Relaxed structures from a DFT study of a free-standing 0.81 nm diameter [111] nanowire of Ir (Fm-3m); 24 atoms per repeat

They can include metastable forms, forms that only their symmetry keeps from distorting, and reference structures, such as a clean host or a free molecule. Many lattices were held, and may come from another functional.

A wire (24 Ir atoms), relaxed in r2SCAN:
24
Lattice="6.6725 0 0 0 18.9 0 0 -9.45 16.3679" pbc="T F F"
Ir 0.182 3.694 4.881
Ir 2.309 5.046 5.095
Ir 4.374 6.516 5.083
Ir 4.527 4.054 5.863
Ir 2.286 2.759 6.207
Ir 6.64 5.827 6.275
Ir 2.309 7.24 6.361
Ir 0 3.377 7.406
Ir 0.182 8.101 7.426
Ir 4.387 2.03 7.47
Ir 4.527 7.071 7.605
Ir 2.112 4.933 7.823
Ir 4.56 4.516 8.545
Ir 2.146 2.379 8.763
Ir 6.49 1.349 8.942
Ir 2.286 7.42 8.898
Ir 0 6.073 8.962
Ir 4.364 2.21 10.006
Ir 0.033 3.623 10.093
Ir 4.387 6.691 10.161
Ir 2.146 5.397 10.505
Ir 2.298 2.935 11.285
Ir 4.364 4.404 11.273
Ir 6.49 5.757 11.487
